Calculated properties

- La2Th3P5 [I4/mmm]: r2SCAN net moment 0.00 μB/atom
- CoU2O6 [Immm]: r2SCAN+U net moment 0.00 μB/atom